Simulation summary

* F at the [0001]-tilt Σ7 (21-30) symmetric grain boundary in hcp Ru, substitutional solute on the Ru site, 3.28 atoms nm⁻²: LAK + Landauer transport (remark: the same calculation in r2SCAN missed its lab check on pure metals' clean boundaries; the solute changed the boundary's structure) solute contribution to the specific grain boundary resistance 0.049 fΩ m², specific resistance 0.628 fΩ m², mean electron reflection probability 47.9 %, area-normalised Landauer conductance, G/A 0.7629 ×10¹⁵ S/m²
* bcc Mo Σ3(110) twist GB with Cl solute, substitutional solute on the Mo site, 2.37 atoms nm⁻²: PBEsol + Landauer transport (remark: the same calculation in r2SCAN missed its lab check on pure metals' clean boundaries; the solute changed the boundary's structure; may not be converged) solute contribution to the specific grain boundary resistance 0.315 fΩ m², specific resistance 1.06 fΩ m², mean electron reflection probability 55.8 %, area-normalised Landauer conductance, G/A 0.5286 ×10¹⁵ S/m²
* Cl in the Σ = 5 (210) symmetric tilt boundary of fcc Cu, tilt axis [001], substitutional solute on the Cu site, 7.0 atoms nm⁻²: r²SCAN + Landauer transport (remark: this method missed its lab check on pure metals' clean boundaries; the solute changed the boundary's structure; the solute may have parted the grains; may not be converged) solute contribution to the specific grain boundary resistance 4.88 fΩ m², specific resistance 5.03 fΩ m², mean electron reflection probability 85.3 %, area-normalised Landauer conductance, G/A 0.1698 ×10¹⁵ S/m²